Calculated properties

Formula & Symmetry & System & Functional & Remark & Result \\
\hline
BiIr₂O₆ & P3̄1m & - & r²SCAN & not the ground state & average DOS within approximately ±0.4 eV of the Fermi level 0.468 states/eV per atom; degree of spin polarisation around E$_{F}$ -42.39 %; highest spin magnetic moment among all atomic sites 0.588 Bohr magnetons \\
Pb3Cd3S5Se & P1 & neutral Se interstitial, 24-atom cell, from the pure elements & PBEsol & - & formation energy E$_{f}$ 1.53 eV \\
tetragonal GaMnGe & P4/nmm, #129 & vanadium substitutional on gallium, 1 of 8 replaced & MACE-MPA-0 (machine-learned potential) & - & ΔE$_{sub}$ 0.18 eV \\
rhombohedral BiCaBa$_{2}$O$_{6}$ (11-20) surface & R-3, #148 & d$_{slab}$ = 9.2 Å & r²SCAN & - & average DOS within approximately ±0.2 eV of the Fermi level 1.059 states/eV per atom \\